{"formula": "m-hafnium oxide", "case": "N–N defect pair (NO–NO), in its lowest form at each charge", "xc": "DD-r2SCAN", "remark": "not checked against measurements", "relaxation volume (charge +4, Fermi level at the valence band top) [Å³]": 6.3, "relaxation volume (charge +4, Fermi level at the conduction band bottom) [Å³]": 11.3, "slope of the formation energy with tensile biaxial strain in the (001) plane (charge +4, Fermi level at the valence band top) [meV/%]": -96, "slope of the formation energy with tensile strain under uniaxial stress along [100] (charge +4, Fermi level at the valence band top) [meV/%]": 75}
{"formula": "ordered Hf₀.₅Zr₀.₅O₂", "sg": "Pc", "case": "F–La defect pair (FO–LaHf), polar orthorhombic phase, Hf and Zr in alternate (001) planes, charge +1, spin 1/2, on the O site with 1 Hf and 2 Zr at a mean 2.11 Å, about C1 symmetry, nucleus: Hf with 7 O at 2.02 to 2.27 Å, 2.1 Å from the atom with the most spin", "xc": "hybrid DFT (HSE06)", "remark": "a lower, rearranged state exists; the isotropic part lacks core polarization", "principal ¹⁷⁷Hf hyperfine value (smallest in size) [MHz]": -24.1, "principal ¹⁷⁷Hf hyperfine value (middle in size) [MHz]": -25.7, "principal ¹⁷⁷Hf hyperfine value (largest in size) [MHz]": -27.4}
{"formula": "Al(CH₃)₃Cl_ads + CoCl_ads → Al(CH₃)₂Cl_ads + Co(CH₃)Cl_ads over Co(0001)", "xc": "r2SCAN+rVV10//rev-vdW-DF2", "remark": "the same calculation in rev-vdW-DF2 missed its lab check; a bond is so stretched that an adsorbate may be little more than its pieces; the barrier may be far too high, as the path may not begin at the reactant's lowest pose; only an estimate, as no saddle converged; a reactant or product has no intact minimum", "activation barrier from the separately adsorbed reactants [eV]": 0.71}
{"formula": "short-circuited RhAl(001)/Zn₀.₆₇Mg₀.₃₃O(0001)/RhAl(001) capacitor with a wurtzite film and Al-terminated electrodes", "case": "8 cation planes thick, ordered alloy with zigzag chains of the rarer cation, CsCl-type RhAl strained to fit the film, single domain, planes counted from the interface that the polarization points away from", "xc": "r2SCAN+rVV10", "remark": "not checked against measurements; the electrode is strained by up to 5.8%; an interface reacted", "out-of-plane polar cation-anion offset in cation plane 7 [Å]": 0.62, "out-of-plane polar cation-anion offset in cation plane 8 [Å]": 0.03}
{"formula": "tungsten (110) (clean starting surface, added fluorine coverage 28.3 nm⁻²)", "case": "recoil ejection of F from the surface, kick along the outward normal to the F atom, which has 1 F-W bond to the surface and is outermost, 0.85 nm² cell at 0 K, one trajectory after a recoil of 6.796 eV", "xc": "r2SCAN molecular dynamics", "kinetic energy of the F along the normal (at 6.84 fs) [eV]": 4.88, "kinetic energy of the F along the normal (at 15.42 fs) [eV]": 2.82, "kinetic energy of the F along the normal (at 26.8 fs) [eV]": 1.62, "kinetic energy of the F along the normal (at 38.49 fs) [eV]": 1.21, "kinetic energy of the F along the normal (at 54.56 fs) [eV]": 0.96}
{"formula": "bare Cu2O(111)", "case": "reaction Cu* + BBr3(g) → [1 B in Cu's place, with 2 Br adsorbed]* + CuBr(g) at a top Cu atom (originally bonded to 1 O), 1.24 nm² cell", "xc": "RPBE//r2SCAN+rVV10", "remark": "not checked against measurements; another spin state is close in energy; its electronic state is in doubt", "reaction energy of the conversion [eV]": -2.16}
{"formula": "(0001) surface of AlN, hydrogen-terminated away from the reaction site", "case": "reaction AlCH3(g) + NH2* → NH(AlH(CH3))* (insertion in a surface bond) at a surface Al atom, H on three top atoms in four, a neighbouring Al bears H, 1.00 nm² cell", "xc": "transition-state theory on RPBE//r2SCAN+rVV10", "remark": "not checked against measurements; a lower path may exist; the path was followed in a higher electronic state; the surface has already gained unpaired spins; the surface rearranged as it relaxed", "log10 of the rate constant of crossing the barrier in s⁻¹ (from the adsorbed state, 1100 °C)": 11.1, "log10 of the rate constant of crossing the barrier in s⁻¹ (from the adsorbed state, 1350 °C)": 11.4, "log10 of the rate constant of crossing the barrier in s⁻¹ (from the adsorbed state, 1600 °C)": 11.7}
{"formula": "amorphous In-Ga-Zn oxide (In:Ga:Zn = 1:2:1)", "case": "Zn atom (bonded to 4 O at 1.89 to 2.11 Å), defect-free, quenched sample 7", "xc": "r2SCAN with semicore states", "remark": "such values missed their lab check; a learned potential made the glass; the sign means little, as η is near 1", "quadrupole coupling C_Q of ⁶⁷Zn [MHz]": 24.3}
{"formula": "the reaction CH3CH2OH* → CH3CH2O* + H* on Ir(111) precovered with 1.9 (MeCp) per nm²", "case": "1.61 nm² cell", "xc": "rev-vdW-DF2", "remark": "not checked against measurements", "reaction energy (each species adsorbed separately) [eV]": 0.11}
{"formula": "atomic I adsorbed on Al/Cu-terminated θ-CuAl2(101)", "xc": "optB88-vdW//rev-vdW-DF2", "remark": "the same calculation in rev-vdW-DF2 missed its lab check on binding energies", "harmonic free energy of adsorption at 10 Pa (200 °C) [eV]": -1.87, "harmonic free energy of adsorption at 10 Pa (300 °C) [eV]": -1.66, "harmonic free energy of adsorption at 10 Pa (400 °C) [eV]": -1.46}
{"formula": "ordered GeSe₀.₂₅S₀.₇₅", "sg": "P1̄", "case": "Ge-site Au (AuGe), an ordered alloy, on the 2i site with 2 S + 1 Se neighbours at a mean 2.48 Å", "xc": "r2SCAN+rVV10 with HSE06 band edges", "remark": "may be too deep; such peaks were too low in GaN; this method missed its lab check on levels", "emission peak if radiative (hole capture at charge -3) [eV]": 0.78}
{"formula": "bixbyite indium oxide", "case": "Ga–Mg defect pair (GaIn–MgIn), charge 0, spin 1/2, on the In site with 6 O at a mean 2.18 Å and the In site with 6 O at a mean 2.19 Å, about C1 symmetry, nucleus: In with 6 O at 2.18 to 2.20 Å, 3.78 Å from the atom with the most spin", "xc": "hybrid DFT (HSE06)", "remark": "a lower, rearranged state exists; the isotropic part lacks core polarization", "principal ¹¹⁵In hyperfine value (smallest in size) [MHz]": -26.0, "principal ¹¹⁵In hyperfine value (middle in size) [MHz]": -26.1, "principal ¹¹⁵In hyperfine value (largest in size) [MHz]": -27.6}
{"formula": "zinc-blende Si₀.₅Ge₀.₅", "case": "Si-site Ag (AgSi), an ordered alloy, charge -1, spin 1, about C3v symmetry, nucleus: Si with 4 Ge at 2.39 to 2.41 Å, 3.9 Å from the atom with the most spin, mean of 6 alike", "xc": "r2SCAN on HSE06 geometries", "remark": "the ground state is unsure", "net spin on the atom (in its Voronoi cell) [electrons]": 0.038}
{"formula": "the aqueous cleavage of the B-O bond of B(OH)2-OSi(OH)3 (a cluster model of borosilicate glass) by HF2⁻", "case": "6 further explicit waters, etchant at 1 mol/L, associative path", "xc": "B3LYP-D4/C-PCM", "remark": "this method missed its lab check", "Gibbs energy rise at 25 °C (between the two points that set ωB97M-V's barrier) [kJ/mol]": 17.3}
{"formula": "amorphous Al₂O₃ surface at a coverage of 7.2 OH per nm²", "case": "C atom (bonded to H, O and 2 C; one of 4 alike) of intact adsorbed Ti(OiPr)4, coverage 0.45 per nm²", "xc": "r2SCAN ΔSCF on r2SCAN+rVV10 geometries", "remark": "not checked against measurements; one small patch, and a learned potential made the glass; the surface is metastable, as it has a lower form; a bond of the surface opens", "core-level C 1s binding-energy shift (relative to C bonded to H, O and 2 C in gaseous Ti(OiPr)4) [eV]": -0.09, "initial-state part of the C 1s shift (relative to C bonded to H, O and 2 C in gaseous Ti(OiPr)4) [eV]": 0.66, "final-state (screening) part of the C 1s shift (relative to C bonded to H, O and 2 C in gaseous Ti(OiPr)4) [eV]": -0.75}
{"formula": "diamond cubic silicon", "case": "Se–F defect pair (Se_Si–Fᵢ), charge 0, spin 1/2, about Cs symmetry, nucleus: Si with 3 Si at 2.34 Å and 1 Se at 2.41 Å, 4.15 Å from the atom with the most spin", "xc": "hybrid DFT (HSE06)", "remark": "probably depends on the cell's size; sensitive to the k-mesh; the isotropic part lacks core polarization", "isotropic ²⁹Si hyperfine coupling a [MHz]": -4.63, "axial ²⁹Si hyperfine coupling b (A∥ = a + 2b) [MHz]": -6.43}